| Formula | Space group | System | Method | Remark | Result |
|---|---|---|---|---|---|
| α-phase Ga₂O₃ (space group R-3c) with 3.12% of the Ga atoms replaced by Si (1.3×10²¹ cm⁻³) | - | periodic charge-neutral doping, pristine r2SCAN lattice constants, SOC not included | HSE06 on r²SCAN geometries | this method missed its lab check | computed change in the band gap on doping (between the host-like band edges) -0.183 eV |
| α-cristobalite SiO2(101) with 4.9 single silanols per nm² | - | reaction O-Cu(hfac)* + H2 → O-CuH* + Hhfac (co-reactant's ligand exchange; following O-H* + Cu(hfac)2 → O-Cu(hfac)* + Hhfac; the grafted Cu is bonded to one O of the surface), 1.63 nm² cell | RPBE//r²SCAN+rVV10 | r2SCAN+rVV10 missed its lab check on barriers | activation barrier (from the adsorbed state) 1.06 eV; transition-state energy (relative to the separated reactants) 1.14 eV; reverse barrier (from the adsorbed products) 0.08 eV; overall barrier (largest rise from any state to a later one, desorption included) 1.14 eV |
| a single In adatom at an A step (with a square microfacet) of Cu(111) | - | - | transition-state theory on PBEsol with r²SCAN+rVV10's prefactor | the same calculation in r2SCAN+rVV10 missed its lab check on barriers | rate per path of hopping along the step's foot (25 °C) 4e+09 s⁻¹; rate per path of hopping along the step's foot (100 °C) 1.3e+10 s⁻¹; rate per path of hopping along the step's foot (250 °C) 5.5e+10 s⁻¹ |
| Ge(111) with a full layer of F, one on each top Ge atom | - | etch step Br2(g) → Br (on a further Ge) + Br (on the site's own Ge), with the surface's Ge-Ge and Ge-Ge (the named bond) parted (the first reaction of Br2 near the Ge-Ge back bond of (*Ge)2GeF2; once the site has reacted with 1 F2), 1.25 nm² supercell | HSE06-D3(BJ)//r²SCAN+rVV10 | r2SCAN+rVV10 missed its lab check on barriers; an adsorbed atom starts beneath the surface; another bond may react more easily | activation barrier (from the adsorbed state) 1.20 eV; transition-state energy (relative to the separated reactants) 0.91 eV; reverse barrier 1.52 eV; overall barrier (largest rise from any state to a later one) 1.20 eV |
| reactant adduct in the vapor-phase ligand-exchange step Si(CH₃)₃(OCH₃) + Al(CH₃)₃ → Si(CH₃)₄ + Al(CH₃O)(CH₃)₂ | - | singlet state | ωB97X-D3(BJ) | - | entropy at 298 K and 1 bar relative to the separated reactants -193.5 J/(mol K); total Hirshfeld charge on the first reactant's atoms 0.30 e |
| aqueous conversion of [Mg(C2O4)(OH)(H2O)3]⁻ (octahedral, singlet, ligand bound by 2 carboxyl O) to [Mg(C2O4)(OH)(H2O)2]⁻ (trigonal bipyramidal, singlet, ligand bound by 2 carboxyl O) | - | balanced by liquid water; ligand, in any protonation state: oxalate | ωB97M-V/SMD//B3LYP-D4 with 12 explicit outer waters and a learned potential's vibrations | not checked against measurements; unsure by about 10 kJ/mol | standard Gibbs energy change at 25 °C 30.0 kJ/mol |
| low-density amorphous InGaZnO₄ (5.53 g/cm³) | - | O atom (neighbours Zn at 1.95 Å (which has 4 O), In at 2.17 Å (3 O), In at 2.19 Å (5 O), In at 2.25 Å (5 O); 2.82 Å from the defect) at an O vacancy holding one H (charge 0; as H on metal; the missing O was bonded to 4 In; nearest metals In at 2.2 Å, In at 2.3 Å, In at 2.6 Å, In at 2.7 Å and Ga at 3.6 Å) | LAK on r²SCAN geometries | a learned potential made the glass; this form is never the stable one in HSE06 | net s spin on the atom (in its PAW sphere) 0.010 electrons; net p spin on the atom (in its PAW sphere) 0.094 electrons |
| boundary diffusion of Cl along the Σ5 (001) TGB in face-centered cubic Rh | - | - | GGA-PBEsol | the same calculation in r2SCAN missed its lab check; may depend on the cell's width | segregation energy from its most stable site in bulk Rh (negative if bound) -1.47 eV |
| diamond cubic Si | #227 | Ge_{Si}-Cuᵢ associate, charge 0, spin 1/2, about C2v symmetry, nucleus: Si with 3 Si at 2.35 to 2.38 Å, 1 Ge at 2.44 Å and 1 Cu at 2.45 Å, 2.45 Å from the atom with the most spin, mean of 2 alike | PBEsol on HSE06 geometries | probably depends on the cell's size | net spin on the atom (in its Voronoi cell) 0.015 electrons |
| the gas-phase reaction CaMe2 → CaMe + Me | - | - | a collision-limit estimate on CCSD(T)//PBE0-D3(BJ) | not checked against measurements | log10 of an upper bound on the high-pressure rate constant in s⁻¹ (200 °C) -7.3; log10 of an upper bound on the high-pressure rate constant in s⁻¹ (300 °C) -3.2; log10 of an upper bound on the high-pressure rate constant in s⁻¹ (400 °C) -0.3 |
| a 4-layer stack of GaS in AbbA BccB CaaC BccB stacking | - | sites lettered from the bottom, anions in capitals | r²SCAN+rVV10 | not checked against measurements | mean electrostatic potential at layer 2's atoms minus layer 1's (from the bottom) -4.1 mV; electron transfer upward from layer 1 to layer 2 0.49 ×10¹² cm⁻²; mean electrostatic potential at layer 3's atoms minus layer 2's (from the bottom) -10.7 mV; electron transfer upward from layer 2 to layer 3 0.52 ×10¹² cm⁻²; mean electrostatic potential at layer 4's atoms minus layer 3's (from the bottom) 4.5 mV; electron transfer upward from layer 3 to layer 4 -0.50 ×10¹² cm⁻² |
| wurtzite AlN | P63mc | Ru on Al's site, charge 0, spin 1/2, about C1 symmetry, nucleus: Al with 4 N at 1.88 to 1.91 Å, 3.21 Å from the atom with the most spin | PBEsol on HSE06 geometries | - | quadrupole coupling eQVzz/h of ²⁷Al 3.02 MHz; net spin on the atom (in its Voronoi cell) 0.004 electrons |
| alpha-Al₂O₃ | - | Ca_{Al}-Mg_{Al} associate, charge -1, spin 1/2, about C1 symmetry, nucleus: Al with 6 O at 1.82 to 1.98 Å, 1.92 Å from the atom with the most spin | HSE | the isotropic part lacks core polarization | isotropic ²⁷Al hyperfine coupling a -16.9 MHz; axial ²⁷Al hyperfine coupling b (A∥ = a + 2b) 0.60 MHz |
| a-GaZnO (Ga:Zn = 5:1) | - | O atom (neighbours Ga at 1.89 Å (which has 5 O), Ga at 1.92 Å (5 O), Ga at 2.04 Å (5 O)), sample 7, generated by quenching, no defect introduced, smeared by 1 eV, energy axis anchored to the peak position measured for ZnO | r²SCAN with a full core hole | such values missed their lab check; a learned potential made the glass | onset of the O K-edge absorption (where the cross-section reaches 0.25 Mb) 532.12 eV; centroid of the O K-edge absorption (over 528 to 548 eV) 538.87 eV; peak energy of the O K-edge absorption (1st of 2 peaks) 534.1 eV; peak energy of the O K-edge absorption (2nd of 2 peaks) 541.5 eV |
| reaction Al(hfac)(CH3)* → Al(CH3)* + hfac* on Al/Cu-terminated θ-CuAl2(101) | - | hfac: hexafluoroacetylacetonate | optB88-vdW//rev-vdW-DF2 | this method puts whole depositions too far uphill; the surface itself rearranges | reaction energy (each species adsorbed separately) 1.09 eV |
| a-InZnO (In:Zn = 1:3) | - | O atom (bonded to 3 Zn; to 4 Zn without the defect; 2.60 Å from the defect) at interstitial H (charge +1; as a hydroxyl; nearest metals Zn at 2.3 Å, Zn at 2.4 Å, Zn at 2.5 Å, Zn at 2.8 Å and In at 3.3 Å) | HSE06 on r²SCAN geometries | such values missed their lab check; a learned potential made the glass; includes a lasting rearrangement of the glass | quadrupole coupling C_Q of ¹⁷O 5.25 MHz |
| As vacancy in the interface region of Al₂O₃ on As-terminated In₀.₅Ga₀.₅As(001) | - | interface 1, upper (001) surface of In₀.₅Ga₀.₅As, As-terminated, adjoining Al₂O₃: site 6.8 Å within In₀.₅Ga₀.₅As, bonded to 2 Ga + 2 In | HSE | one site in one model; one charge is only metastable; this method missed its lab check | transition level above valence band of amorphous Al2O3 (0/-1) 4.74 eV; transition level below conduction band of amorphous Al2O3 (0/-1) 0.70 eV |
| reaction TiCpCl3(g) + 17/3 SiH2Cl2(g) → TiSi2(s) + 5/3 CH3CCH(g) + 11/3 SiCl2(g) + 4/3 H2(g) + 7 HCl(g) | - | - | ωB97M(2) with measured sublimation enthalpies and rev-vdW-DF2's formation energy of the solid | the same calculation in ωB97M-V missed its lab check | reaction enthalpy at 298 K 13.00 eV |
| gaseous HfCl(NH2)2 | - | name: diamidochlorohafnium | G0W0@ωB97X-D3(BJ)//ωB97X-D3(BJ) | not checked against measurements | binding energy of occupied level 7 (counted from the highest, with levels of like energy grouped) 16.4 eV; binding energy of occupied level 8 (counted from the highest, with levels of like energy grouped) 24.0 eV; binding energy of occupied level 9 (counted from the highest, with levels of like energy grouped) 26.0 eV |
| reaction MoH2Cp2(g) + 16 N2H4(g) → Mo(s) + 10 HCN(g) + 22 NH3(g) | - | - | rev-vdW-DF2 | this method missed its lab check, putting depositions too far uphill | electronic reaction energy -10.03 eV; reaction free energy with each gas at 1 bar (200 °C) -22.72 eV; reaction free energy with each gas at 1 bar (300 °C) -25.06 eV; reaction free energy with each gas at 1 bar (400 °C) -27.41 eV |
| clean cubic TaN(100) in a distorted geometry | - | surface Ta atom (bonded to 5 N, and to C of the adsorbate; 0.5 Å below the adsorbate-free surface's top heavy atom; one of 2 alike) beside intact adsorbed pyrrole, adsorbate coverage of 0.65 per nm² | RPBE ΔSCF on r²SCAN+rVV10 geometries | its lab check passed, but had no case like this; the thin slab distorts; the surface is metastable, as it has a lower form; the slab is probably too thin, so it may be 0.4 eV off | core-level Ta 4f7/2 binding-energy shift (relative to the substrate's own line) -0.33 eV |
| reaction Ti(CH₃)Cl₃(g) + SiH₃N(CH₃)₂(g) → Ti(N(CH₃)₂)(CH₃)Cl₂(g) + SiH₃Cl(g) (ligand exchange) | - | - | ωB97M-V//ωB97X-D3(BJ) | not checked against measurements | activation enthalpy at 298 K (from separated reactants, singlet path) 31.0 kJ/mol |
| ZrN | #225 | Mo randomly substituted for Zr, defect-to-lattice-site ratio 12.0:100, corresponding to 24% of the zirconium positions | GGA-PBEsol | - | typical distance from Mo to the nearest Mo 2.99 Å; typical distance from Mo to the nearest Zr 2.96 Å; typical distance from Mo to the nearest N 2.17 Å; typical distance from Zr to the nearest Zr 3.11 Å; typical distance from Zr to the nearest N 2.20 Å; typical distance from N to the nearest N 3.08 Å |
| aqueous [VOCl₂(H₂O)₃]/[VCl₂(OH)₂(H₂O)₂]⁻ redox couple | - | - | LC-ωPBE-D3(BJ)/SMD//B3LYP-D4 with no outer waters and a literature proton hydration energy | the same calculation in ωB97M-V/SMD missed its lab check; the method's mean absolute error on like measurements is 0.44 V | standard reduction potential vs SHE 0.02 V |
| rutile GeO₂ | - | W_{Ge}, M_tot = 1 μ_B at q = +1, M_tot = 2 μ_B at q = 0 | DD-r²SCAN | such values missed their lab check | emission width at 0 K (hole capture at charge 0) 0.65 eV |
| 4H-SiC slab with SiO₂-covered polar surfaces | - | Si atom (bonded to 3 C at 2.13 to 2.18 Å and 3 Si at 2.49 to 2.56 Å; 1.2 Å from the defect's centre; 3.4 Å into the 4H-SiC from the interface at the Si face (0001) of 4H-SiC) at a C vacancy (charge -2; 3.8 Å into the 4H-SiC from the interface at the Si face (0001) of 4H-SiC) in a stack | r²SCAN ΔSCF on HSE06 geometries | atoms' shifts narrowly missed their lab check; one small model of the interface; the frozen core made Si's shifts 12% too large in test molecules | core-level Si 2p binding-energy shift (relative to the mean line inside the 4H-SiC without the defect) -1.37 eV |
| (100) surface of β-ZrF₄ with one ZrF₄ unit added | - | added Zr atom (originally bonded to 6 F) carrying 1 CF3COO (the surface has 1 F fewer), 1.54 nm² supercell | r²SCAN+rVV10 | - | Bader charge of the Zr atom 2.84 e; total Bader charge of the ligands -0.68 e; outward displacement of the Zr atom 0.13 Å; length of the Zr atom's shortest bond to the surface 2.14 Å; number of the Zr atom's remaining bonds to the surface 4 |
| vitreous As₂Se₃ | - | reaction As-Se + NH3 → As-NH2 + H-Se of one molecule with one As-Se bond, for one representative 2.42 Å As–Se bond, attacked As coordinated by 3 Se, leaving Se by 2 As, As–Se–As angle 100° | r²SCAN+rVV10 | barely checked against measurements; a learned potential made the glass; probably about 0.2 eV too low, to judge by coupled cluster on molecules | transition-state energy (relative to the free gas and the empty glass) 1.43 eV; activation barrier (from the molecule's lowest state beside the bond) 1.16 eV |
| clean GaAs(110) slab | - | C atom (bonded to 2 H, C and Al, and to Ga of the surface) of intact adsorbed AlEt3, adsorbate coverage of 0.74 per nm² | r²SCAN+rVV10 | partly dissociated, with a bond stretched by over 18% | bond length C-H 1.10 Å; bond length C-C 1.53 Å; bond length C-Al 2.32 Å; bond length C-Ga (to the surface) 2.07 Å; height above the adsorbate-free surface's top heavy atom 1.3 Å |
| a-InZnO (In:Zn = 2:1) | - | O atom (bonded to 3 In and 1 Zn; 3.32 Å from the defect) at an O vacancy (charge +2; the missing O was bonded to 2 In and 1 Zn; nearest metals In at 2.4 Å, Zn at 2.6 Å, In at 2.8 Å, In at 3.0 Å and In at 3.1 Å) | r²SCAN | such values missed their lab check; a learned potential made the glass; the sign means little, as η is near 1 | quadrupole coupling C_Q of ¹⁷O -2.38 MHz; field-gradient asymmetry η 0.93 |
| cubic diamond (C) | - | Al_{C}-Be_{C} associate, charge +1, spin 1, about C3v symmetry, nucleus: C with 4 C at 1.52 to 1.55 Å, 1.52 Å from the atom with the most spin, mean of 6 alike | HSE | - | isotropic ¹³C hyperfine coupling a -2.88 MHz; axial ¹³C hyperfine coupling b (A∥ = a + 2b) 1.90 MHz; net spin on the atom (in its Voronoi cell) 0.021 electrons; net p spin on the atom (in its PAW sphere) 0.012 electrons |
| substitutional P on an In site near the Al₂O₃/InP(001) interface with In-terminated InP | - | 0.4 Å into the InP from interface 1, the upper cation-terminated (001) face of InP against Al2O3, at a site bonded to 3 O + 2 P, Fermi level at the VBM of InP, against black P and tetragonal In | HISS | one site in one model; includes a wider rearrangement of the stack; a hybrid's energy for a metal is a doubtful reference; not checked against measurements | formation energy (charge +2) -0.80 eV |